CoSi2 (space group Fm-3m), fluorite-type structure, in biaxial tension in (100), equal strains in the plane, free along its normal / DFT-r2SCAN (remark: past the first instability in r2SCAN) / Si–Si distance for the most elongated neighbor pair under 26% biaxial strain 3.347 Å / Si–Si distance for the most elongated neighbor pair under 28% biaxial strain 3.400 Å / Si–Si distance for the most elongated neighbor pair under 30% biaxial strain 3.453 Å